DFT results

We ran r2SCAN+rVV10 on a neutral Zn-on-Ga antisite in Ga3 Zn1 Zr2 (R-3m) (pure-element reservoirs, 24-atom supercell) and found that its energy of formation is 0.2 eV. When a neutral Ta-site vacancy (site 2 of 3) in C6 Nb2 Ta3 Ti1 (P1) (pure-element reservoirs, 24-atom supercell) is calculated with DFT-r2SCAN, the energy of formation is 4.8 eV. When a neutral Cu interstitial in PdAu6Cu (P4/mmm) (32-atom cell, from the pure elements) is calculated with DFT-HSE06 (remark: doubtful: it includes the strain energy of another functional's geometry), the energy of formation is 2.3 eV. We ran DFT-PBEsol on a neutral Ca-site vacancy in Al2 Au1 Ca1 Pt1 (P4/nmm) (pure-element reservoirs, 30-atom supercell) and found that its energy of formation is 3.3 eV. When a neutral S-site vacancy (site 2 of 4) in Cd4 Hg1 S4 Se1 (Cm) (pure-element reservoirs, 30-atom supercell) is calculated with optB88-vdW (remark: doubtful: it includes the strain energy of another functional's geometry), the energy of formation is 2.6 eV. When a neutral Ir vacancy in Ir2AuZn4 (Cmmm) (28-atom cell, from the pure elements) is calculated with MACE-MPA-0 (machine-learned potential), the energy of formation is 1.0 eV. When a neutral W-site vacancy (site 3 of 6) in Nb1 Ta1 W14 (Cmmm) (pure-element reservoirs, 32-atom supercell) is calculated with DFT-HSE06 (remark: doubtful: it includes the strain energy of another functional's geometry), the energy of formation is 4.3 eV. When a neutral Se-site vacancy (site 1 of 5) in S1 Se7 Zn8 (P1) (pure-element reservoirs, 32-atom supercell) is calculated with DFT-PBEsol, the energy of formation is 3.5 eV. When a neutral Ti-site vacancy in Mo1 S2 Se2 Ti1 (P3m1) (pure-element reservoirs, 24-atom supercell) is calculated with rVV10 (remark: doubtful: the cell, or its vacuum, may be too small for this result), the energy of formation is 4.0 eV. We ran DFT-PBEsol on a neutral Zn interstitial in Sr3Zn8Ga3 (P-1) (28-atom cell, from the pure elements) and found that its energy of formation is -0.1 eV. We ran DFT-r2SCAN on a neutral Zn-site vacancy (site 6 of 6) in S3 Se2 Te1 Zn6 (P3m1) (pure-element reservoirs, 36-atom supercell) and found that its energy of formation is 3.8 eV. We ran DFT-r2SCAN on a neutral Mn-site vacancy (site 2 of 2) in F2 Mg1 Mn2 O8 P2 (P1) (pure-element reservoirs, 30-atom supercell) (remark: doubtful: the cell isn't fully relaxed) and found that its energy of formation is 7.5 eV. When a neutral Na-on-Li antisite in Li2 Na1 Sb1 (Fm-3m) (pure-element reservoirs, 32-atom supercell) is calculated with DFT-HSE06 (remark: doubtful: it includes the strain energy of another functional's geometry), the energy of formation is 0.6 eV. When a neutral Al vacancy in AuAlS2 (P2/c) (32-atom cell, from the pure elements) is calculated with SevenNet-l3i5 (machine-learned potential), the energy of formation is 4.0 eV. When a neutral Ga vacancy in BaIr2GaSn (P4/nmm) (30-atom cell, from the pure elements) is calculated with DFT-PBEsol, the energy of formation is 2.6 eV. We ran DFT-HSE06 on a neutral Ti interstitial in ScZrTi2P2 (I4mm) (30-atom cell, from the pure elements) (remark: doubtful: it includes the strain energy of another functional's geometry) and found that its energy of formation is 5.9 eV. We ran PET-OMAD-S (machine-learned potential) on a neutral Zn-site vacancy in Ag2 Ca1 Zn2 (I4/mmm) (pure-element reservoirs, 25-atom supercell) and found that its energy of formation is 0.9 eV. We ran DFT-PBEsol on a neutral Ir-on-Sc antisite (site 2 of 3) in Ir6 Sc5 Sn1 (C2/m) (pure-element reservoirs, 24-atom supercell) and found that its energy of formation is 3.2 eV. We ran MACE-MPA-0 (machine-learned potential) on a neutral Se vacancy (site 4 of 7) in BaAl4Se7 (Pc) (24-atom cell, from the pure elements) and found that its energy of formation is 2.9 eV. When a neutral Si-site vacancy in Mg1 O4 Si1 Zn1 (C2/m) (pure-element reservoirs, 28-atom supercell) is calculated with DFT-r2SCAN, the energy of formation is 13.6 eV. We ran TM on a neutral Cr vacancy (site 2 of 2) in CaCr2HfO6 (R3) (40-atom cell, from the pure elements) (remark: doubtful: it includes the strain energy of another functional's geometry) and found that its energy of formation is 4.6 eV. We ran r2SCAN+rVV10 on a neutral Al vacancy (8-fold site) in Rh2NiAl3 (P4/mmm) (24-atom cell, from the pure elements) and found that its energy of formation is 2.8 eV. We ran mBEEF on a neutral O-site vacancy (site 1 of 3) in Hf1 O8 Sn3 (Immm) (pure-element reservoirs, 24-atom supercell) and found that its energy of formation is 4.7 eV. When neutral H at an interstitial site in Ba1 Ge1 O5 Zr1 (C2/c) (pure-element reservoirs, 32-atom supercell) is calculated with DFT-r2SCAN, the energy of formation is 2.0 eV.